Formula	Space group	Method	Result
orthorhombic ordered KTe₀.₅S₁.₅	Pnma	r2SCAN+rVV10	bulk modulus B_0 20 GPa
BaAg2SiTe4	I222	HSE06	calculated band gap 0.18 eV